Calculated properties

SCAN+rVV10 predicts that VTaRh6 in P4/mmm (remark: doubtful: it includes the strain energy of another functional's geometry) has a formation energy of -0.55 eV per atom. AM05 gives ordered In0.6Al0.4P0.8Sb0.2 in Imm2, no. 44 (remark: doubtful: it includes the strain energy of another functional's geometry) a formation energy of -0.24 eV per atom. HSE06+D3(BJ) predicts that TiSnPtS6 in P3m1 has a formation energy of -0.87 eV per atom. DFT (LDA) predicts that Ru2N in P6_3/mmc, no. 194 has a formation energy of 0.16 eV per atom. DFT-PBEsol gives sodium thioarsenate (Na3AsS4) in I-43m, no. 217 a formation energy of -0.77 eV per atom. r²SCAN+D4 gives ZnIn3AsSe4 in P1 a formation energy of -0.66 eV per atom. DFT-PBEsol predicts that ordered LaHf0.5Zr0.5NO2 in C2, no. 5 has a formation energy of -2.87 eV per atom. BLYP gives Nb5Ge in Cmmm (remark: doubtful: it includes the strain energy of another functional's geometry) a formation energy of -0.06 eV per atom. DFT-HSE06 predicts that AlLa2Y in P4mm, no. 99 (remark: doubtful: it includes the strain energy of another functional's geometry) has a formation energy of -0.22 eV per atom. DFT-PBEsol gives Y4Ru3In in P4/mmm, no. 123 a formation energy of -0.30 eV per atom. AM05 gives Mn2FeHf3Sb6 in P-31m, no. 162 (remark: doubtful: it includes the strain energy of another functional's geometry) a formation energy of -0.13 eV per atom. rVV10 gives V2Pt2S6TeSe in Cm a formation energy of -0.60 eV per atom. BEEF-vdW predicts that ordered HgSe0.25S0.5Te0.25 in Pm, no. 6 has a formation energy of -0.03 eV per atom. DFT-r2SCAN predicts that HfZrSnTe6 in P3m1, no. 156 (remark: doubtful: it includes the strain energy of another functional's geometry) has a formation energy of -0.72 eV per atom. DFT (LDA) predicts that CaSr3S4 in P4/mmm has a formation energy of -2.32 eV per atom. DFT-HSE06 predicts that PtPd in P-6m2, no. 187 has a formation energy of 0.00 eV per atom. GAM predicts that SrCu3 in R-3m has a formation energy of 0.17 eV per atom. r²SCAN+rVV10 predicts that barium tetrafluorostannate (BaSnF4) in Amm2, no. 38 has a formation energy of -3.29 eV per atom. MACE-MPA-0 (machine-learned potential) predicts that LaPdAl in P-6m2, no. 187 has a formation energy of -0.74 eV per atom. DFT-HSE06 gives Al4AsBi3 in R3m, no. 160 a formation energy of -0.13 eV per atom. MACE-MPA-0 (machine-learned potential) gives LiZrPtIn in F-43m, no. 216 a formation energy of -0.76 eV per atom. DFT-r2SCAN gives Zr3CuPd2Al3 in P-62m a formation energy of -0.68 eV per atom. DFT (LDA) predicts that AgIn2AsSe2 in I-4m2, no. 119 (remark: doubtful: it includes the strain energy of another functional's geometry) has a formation energy of -0.28 eV per atom. DFT-HSE06 gives Hg2Ge2Bi3As in C2 a formation energy of 0.12 eV per atom.